DFT-r2SCAN predicts that RuPt3 [P4/mmm] has a Ru 4d orbital occupancy per atom of 7.1, a band center ε_4d − EF of occupied Ru states of -3.23 eV, a Pt 5d orbital occupancy per atom of 8.9 and a band center ε_5d − EF of occupied Pt states of -3.76 eV.
r2SCAN+rVV10 gives RbBaYCl₆ [P3̄1c] a Ba quadrupolar coupling magnitude of 39.0 MHz, a highest ν_NQR(Ba) of 19.5 MHz, a Vzz at the Y nucleus of 1.04 ×10²¹ V/m², an electric field gradient asymmetry η at the yttrium nucleus of 0.00, a Vzz at the Cl nucleus of 3.18 ×10²¹ V/m² and an electric field gradient asymmetry η at the chlorine nucleus of 0.79.
DFT-r2SCAN predicts that Zr₅Ga₂Ge [I4/mcm] has a shortest Ga–Ga bond length of 2.61 angstrom, a minimum zirconium–gallium bond distance d_min of 2.80 angstrom and a minimum zirconium–germanium bond distance d_min of 2.95 angstrom.
DFT-r2SCAN predicts that Sr₂Au₃GaSn₄ [P4̄m2] has a real dielectric function ε1(633 nm) of -0.95 and a dielectric loss factor ε″ at 633 nm wavelength of 18.
DFT-r2SCAN gives Rh₂Ir [I4/mmm] an abs. cross section per particle volume (small sphere in water, 400–700 nm) of 6.3 μm²/μm³ and an abs. cross section per particle volume (small sphere in water, 700–1350 nm) of 1.6 μm²/μm³.
r2SCAN+rVV10 predicts that LaInBi₂ [P4/mmm] has a real dielectric function ε1(633 nm) of -8.7 and a dielectric loss factor ε″ at 633 nm wavelength of 15.
r2SCAN+rVV10 gives Tl2AcNpSe4 [P2/m] an energy above hull (E_hull) of 25 meV atom⁻¹, a cohesion energy of 4.53 eV atom⁻¹, a calculated density of 7.71 g/cm3 and a formation enthalpy with spin-orbit coupling of -1.429 eV atom⁻¹.
DFT-r2SCAN gives TaMo₂Cr [P4mm] an imaginary part of the interband dielectric function at 3 eV of 24 and an imaginary part of the interband dielectric function at 5 eV of 16.
DFT-r2SCAN predicts that half-Heusler TmPtSb has a shear modulus G of 56.7 GPa, a Young's modulus of elasticity of 146 GPa, a Poisson's coefficient ν of 0.29, a calculated density of 11.7 g/cm3, a B of 114 GPa and a universal anisotropic index of 0.02.
DFT-r2SCAN predicts that Ca₂Rh₃CuSb₄ [P4̄m2] has a Cu quadrupolar coupling magnitude of 2.19 MHz and a highest ν_NQR(Cu) of 1.09 MHz.
DFT-r2SCAN predicts that La₂CrRh₃As₄ [P4̄m2] has a mean Bader basin volume V_Bader of La of 21.1 Å³, a mean Bader basin volume V_Bader of Cr of 13.4 Å³, a mean Bader basin volume V_Bader of Rh of 18.9 Å³ and a mean Bader basin volume V_Bader of As of 19.3 Å³.
DFT-r2SCAN predicts that Nb₂CoAl₃ [P6₃/mmc] has a Nb 4d contribution to N(EF) in states per eV per Nb atom of 0.75, a Co 3d contribution to N(EF) in states per eV per Co atom of 1.43 and an Al 3p contribution to N(EF) in states per eV per Al atom of 0.21.